Calculated properties

Task: estimate the r2SCAN result for a Zn2C(001) slab (space group P42/mnm) (t_film = 6.6 Å).
Answer: surface energy γ 1.37 J m⁻²

Task: estimate the r2SCAN result for N substituting for O (site 1 of 4) in ScTaO4 (space group Pc) (12.5% N).
Answer: a-axis length 5.085 Å, length of lattice vector b 5.103 Å, c-axis lattice parameter 5.164 Å, mean distance between the dopant and its 4 nearest neighbours 2.224 Å and relative change in volume per atom 1.169 %

Task: estimate the r2SCAN result for the (11-20) surface of CdHgSeTe (space group P3m1) (8.8 Å film) (remark: doubtful: it includes the strain energy of another functional's geometry).
Answer: surface energy γ 0.16 J m⁻²

Q: What does LDA give for a NiAl(11-20) slab (space group R-3m) (t_film = 4.1 Å)?
A: The density of electronic states g(E) within roughly 0.2 eV on either side of the Fermi level is 0.866 states/eV per atom.

Task: estimate the PET-OMAD-S (machine-learned potential) result for CsKAgInCl6 (space group F-43m).
Answer: frequency of the highest optical mode at Γ in the computed cell 280.3 cm^-1

Task: estimate the PBEsol result for the (11-20) surface of NbSiC2 (space group R3m) (6.4 Å film).
Answer: electron affinity 4.11 eV

Q: What does rVV10 give for Nb2Si3C5 (space group Imm2)?
A: The density of electronic states g(E) within roughly 0.4 eV on either side of the Fermi level is 0.497 states/eV per atom.

Task: estimate the PBE+D3(BJ) result for a neutral Se vacancy (site 3 of 6) in W3MoS2Se6 (space group P3m1) (36-atom cell, from the pure elements).
Answer: formation energy 3.01 eV

Q: What does PBE give for the (11-20) surface of Ta2C (space group R-3m) (4.6 Å film) (remark: doubtful: it includes the strain energy of another functional's geometry)?
A: The surface energy γ is 3.36 J m⁻².

Q: What does PBEsol give for a CaAl2Si2(11-20) slab (space group P-3m1) (t_film = 8.3 Å)?
A: The ionization potential is 3.91 eV.

Task: estimate the PET-OMat-S (machine-learned potential) result for the neutral point defect C_Si (site 2 of 4) in TiSiC2 (space group P3m1) (vs. pure elements, 48 atoms/cell).
Answer: formation energy 4.17 eV

Task: estimate the r2SCAN+rVV10 result for a neutral Hf vacancy in HfZrS4 (space group P-3m1) (under +1.5% of biaxial strain in the (0001) plane, 24-atom cell, from the pure elements) (remark: doubtful: it includes the strain energy of another functional's geometry).
Answer: formation energy 7.98 eV

Q: What does SCAN give for 1T-PtSe2 (space group P-3m1) (remark: doubtful: the average over energy may be far from the value at the Fermi level itself, and can even change the other way)?
A: The density of electronic states g(E) within roughly 0.4 eV on either side of the Fermi level is 0.187 states/eV per atom.

Q: What does PBEsol give for the neutral point defect Te_In in AgInTe2 (space group R-3m) (28-atom supercell)?
A: The density of electronic states g(E) within roughly 0.4 eV on either side of the Fermi level is 0.440 states/eV per atom.

Q: What does revPBE give for a TaVO5(100) slab (space group Pmn21) (t_film = 5.6 Å)?
A: The ionization potential is 6.01 eV.

Task: estimate the rev-vdW-DF2 result for a sheet of CdH2O2 (space group P-3m1) (3 ML).
Answer: ionization potential 4.49 eV

Task: estimate the LDA result for the (11-20) surface of MgCdSe2 (space group P3m1) (4.3 Å film) (remark: doubtful: it includes the strain energy of another functional's geometry).
Answer: surface energy γ 0.46 J m⁻²

Q: What does PBE give for Al substituting for As in V6SiAs (space group Pm-3) (1 in 4)?
A: The substitution energy E_sub is 1.42 eV.

Q: What does PBEsol give for a SnGeSi(100) slab (space group Imm2) (H-capped slab of thickness 8.2 Å)?
A: The distance between the slab's top and bottom atomic planes, not counting H is 6.442 Å and the smallest separation between two non-hydrogen atoms is 2.387 Å.

Experiment gives bulk ZrO2 (monoclinic, P21/c) a band gap of 5.83 eV (direct).
Q: What does PBE give for a monoclinic ZrO2(001) slab (space group P21/c) (t_film = 10.4 Å)?
A: The calculated band gap is 3.58 eV.

Task: estimate the PBE result for the (10-10) surface of TiS (space group P63/mmc) (5.5 Å film).
Answer: density of electronic states g(E) within roughly 0.2 eV on either side of the Fermi level 0.651 states/eV per atom

Q: What does r2SCAN give for Ti3CrN4 (space group C2/m) (remark: doubtful: it includes the strain energy of another functional's geometry)?
A: The formation enthalpy is -1.62 eV per atom.

Task: estimate the PBEsol result for a monoclinic Li2CO3(001) slab (t_film = 5.8 Å).
Answer: ionization potential 6.09 eV

Q: What does PBEsol+SOC give for GeHf3Si2N8 (space group Pm) (remark: doubtful: it includes the strain energy of another functional's geometry)?
A: The formation enthalpy is -1.13 eV per atom.